DFT results

At the sX-LDA level, the (001) surface of PdAsS (space group P2_13, cubic) (8.9 Å thick film) (remark: doubtful: this k-mesh is coarse for a metal) shows a WF of 5.52 eV.
According to r2SCAN, the (100) surface of SnRhIrLaP (space group P4/nmm, tetragonal) (6.2 Å thick film) has a WF of 3.94 eV.
According to PBEsol, the (11-20) surface of RhV2C (space group P6_3/mmc, hexagonal) (7.1 Å thick film) has a WF of 4.11 eV.
According to PBEsol, the (010) surface of MoHfTi2C4 (space group C2/m, monoclinic) (7.7 Å thick film) has a WF of 3.85 eV.